formula	system	theory	remark	thermodynamic threshold energy at 0 K [eV]
dissociative electron capture by gaseous WOBr4 to give WBr4⁻ and atomic oxygen	-	ωB97M-V//ωB97X-D3(BJ)	not checked against measurements; unsure, as CCSD(T) disagrees	3.14
the gas-phase dissociative electron attachment e⁻ + ScHEt2 → ScEt2⁻ + H	-	PBE0-D3(BJ)//ωB97X-D3(BJ)	not checked against measurements	2.42
gas-phase dissociative electron attachment e⁻ + iBu → C3H6 + CH3⁻	parent molecule: isobutyl radical	CCSD(T)//ωB97X-D3(BJ)	not checked against measurements	0.84
gas-phase dissociative electron attachment e⁻ + SnEtCl → SnCl + C2H5⁻	-	PBE0-D3(BJ)//ωB97X-D3(BJ)	not checked against measurements	2.48
gas-phase ion-pair formation e⁻ + SiEt3Cl → SiEt2Cl⁻ + C2H5⁺ + e⁻	-	B2GP-PLYP-D3(BJ)//ωB97X-D3(BJ)	not checked against measurements	10.28
the gas-phase dissociative ionization e⁻ + RhCp(chd) → RhCp⁺ + chd + 2 e⁻	chd: 1,3-cyclohexadiene	r2SCAN-D4//ωB97X-D3(BJ)	not checked against measurements	10.07
OH⁻ + FeO(OH) fragmentation channel in DEA to gaseous FeO(OH)2	-	B2GP-PLYP-D3(BJ)//ωB97X-D3(BJ)	not checked against measurements; the double hybrid and the other functionals disagree; spin-contaminated; a ground state's spin is unsure	0.15
gas-phase dissociative electron attachment e⁻ + Ti(NMe2) → Ti⁻ + NMe2	-	CCSD(T)//ωB97X-D3(BJ)	not checked against measurements; a ground state's spin is unsure	2.92